Calculated properties

## Bi$_{16}$Mg$_{7}$PtO$_{48}$ (Fmmm, no. 69)
r²SCANh results
formation energy: -1.3 eV per atom

## NdPd2Ge (neodymium palladium germanide) (Pnma), (101) face
r2SCAN results
surface energy: 1.2 J/m²

## Be8Sn8BiAs12P3 (C2), (22-1) surface
r2SCAN results
surface energy: 0.8 J/m²

## Y2Mo4O15 (P21/c), V on Y's site
the study of a defect (r²SCAN, against HSE06's band edges) results
defect's formation energy in mid-gap, under the growth that favours it: 1.68 eV